DFT results

HfCoGe (space group Pnma) was studied in DFT (r2SCAN), where its mean Bader charge (Hf) equals 1.60 e, its mean Bader charge (Co) equals -0.56 e and its mean Bader charge (Ge) equals -1.03 e.
Within r2SCAN+SOC, C11H14BrNO2 (space group P-1) is found to have a valence spin splitting of 0.00 meV, a valence spin splitting coefficient α of 0.00 eV Å, a conduction spin splitting of 0.00 meV and a conduction spin splitting coefficient α of 0.00 eV Å.
Within DFT (r2SCAN), Ca3Ga3TaSi2O14 (space group P321) is found to have an electrons per atom (filled shells, Si 3p) of 0.9, a band centre from the valence band top (filled shells, Si 3p) of -3.50 eV, an electrons per atom (filled shells, O 2p) of 5.1 and a band centre from the valence band top (filled shells, O 2p) of -1.97 eV.
TiFeC (space group P-62m) was studied in DFT (r2SCAN), where its plasma frequency equals 2.72 eV, its rms Fermi velocity equals 2.41 ×10⁵ m/s, its resistivity times mean free path equals 18.1 ×10⁻¹⁶ Ω m², its lowest plasma frequency equals 1.35 eV, its highest plasma frequency equals 4.30 eV and its resistivity times mean free path along best axis equals 7.76 ×10⁻¹⁶ Ω m².
Sr2PtZn2 (space group C2/m) was studied in DFT (r2SCAN), where its plasma frequency equals 3.31 eV, its rms Fermi velocity equals 4.28 ×10⁵ m/s, its resistivity times mean free path equals 21.2 ×10⁻¹⁶ Ω m², its lowest plasma frequency equals 2.78 eV, its highest plasma frequency equals 3.78 eV and its resistivity times mean free path along best axis equals 16.9 ×10⁻¹⁶ Ω m².
Within DFT (r2SCAN), Fe4Al3Si (space group P4/mmm) is found to have a colour CIELAB (L*) of 74, a colour CIELAB (a*) of 1, a colour CIELAB (b*) of 2 and a colour CIELAB (C*) of 3.
Within DFT (r2SCAN), La8Co2S (space group C2/m) is found to have an electrons per atom (filled shells, La 5d) of 2.3, a band centre from the Fermi level (filled shells, La 5d) of -1.30 eV, an electrons per atom (filled shells, La 4f) of 0.1, a band centre from the Fermi level (filled shells, La 4f) of -1.11 eV, an electrons per atom (filled shells, Co 3d) of 7.9 and a band centre from the Fermi level (filled shells, Co 3d) of -1.53 eV.
CsNaHg2F8 (space group P-1) was studied in DFT (r2SCAN), where its mean Bader charge (Cs) equals 0.95 e, its mean Bader charge (Na) equals 0.92 e, its mean Bader charge (Hg) equals 1.59 e and its mean Bader charge (F) equals -0.63 e.